Simulation summary

(001)-oriented AgSn2Bi surface (Cmcm), 12.8 Å thick film / GAM (remark: doubtful: it includes the strain energy of another functional's geometry) / surface energy σ 0.5 J m⁻²
Bi4Sb2S2Te7, two-dimensional (2D) nanosheet / DFT (r2SCAN) (remark: doubtful) / EA 4.6 eV